{"compound": "B2 NiHf", "space_group": "Pm-3m", "method": "r2SCAN+rVV10", "remark": "doubtful: it includes the strain energy of another functional's geometry", "ΔE relative to P31m [meV atom⁻¹]": 6.700}